Formula; Symmetry; Case; Functional; Remark; Result
hexagonal ScV2; P6/mmm, no. 191; -; DFT-r2SCAN; -; "lattice constant a 4.521 Å; lattice constant c 2.775 Å; density 4.964 g/cm³; mean distance to the nearest neighbour 2.665 Å; shortest distance from V to its first shell of neighbours 2.610 Å; longest distance from V to its first shell of neighbours 2.956 Å"
hexagonal HfScZn4; P63mc, no. 186; -; DFT-PBEsol; -; "density of states within about 0.4 eV of the Fermi level 0.882 states/eV per atom; shear modulus (Hill average) 64.38 GPa; Young's modulus (Hill average) 161.2 GPa; elastic constant C11 194.5 GPa; elastic constant C12 70.77 GPa; elastic constant C13 60.87 GPa"
Cr2B3; Cmcm; +1% uniaxial strain along [010], other dimensions held; DFT-PBEsol; -; "density of states within about 0.2 eV of the Fermi level 0.627 states/eV per atom; energy relative to the unstrained cell 1.379 meV/atom; uniaxial stress, positive in tension 6.159 GPa"
CdPb3Se4; I-42m; -; optB88-vdW; -; "elastic constant C11 38.31 GPa; elastic constant C12 35.07 GPa; elastic constant C13 35.81 GPa; elastic constant C33 39.57 GPa; elastic constant C44 -7.07 GPa"
tetragonal GdCu2P2; I4/mmm, no. 139; -; DFT-PBEsol; -; formation energy -0.8 eV per atom
tetragonal Ba2NiPtRu2Ge4; P-4m2, no. 115; +1.5% isotropic strain within the (001) plane; DFT-r2SCAN; -; volume 21 Å³ per atom
Ca4PdSe6; R-3c; -; DFT (LDA); doubtful: it includes the strain energy of another functional's geometry; formation energy -1.6 eV per atom
TlGeP; P3m1; -; OFR2; doubtful: it includes the strain energy of another functional's geometry; formation energy 0.1 eV per atom
Re3Fe; P63/mmc; -; DFT-r2SCAN; doubtful; largest spin moment on one atom 2.148 μB
monoclinic Sc2HfZr3Al6; C2, no. 5; Imm2 atomic arrangement with 33% mixed pairs; DFT-PBEsol; doubtful: it relaxed to a cell whose proportions differ from the given one's by over 8%; volume 19 Å³ per atom
triclinic C12H14N4O6Cd; P-1, no. 2; -; rVV10; -; calculated smallest direct gap 2.536 eV
trigonal Ni5Ag3In4; P3m1, no. 156; -; PET-OMat-S (machine-learned potential); -; volume 16 Å³ per atom